1. MgO(100) (clean surface), surface Mg atom (bonded to 5 O, and to Cl of the adsorbate; level with the adsorbate-free surface's top heavy atom; one of 2 alike) beside intact adsorbed AlCl3, 0.71 nm⁻² coverage: PBEsol ΔSCF on r2SCAN+rVV10 geometries (remark: its lab check passed, but had no case like this; its calibration, in a metal, may not carry over) Mg 2p3/2 core-electron binding energy (CEBE) from the adsorbate-free substrate's vacuum level on a scale anchored to one measured line 53.76 eV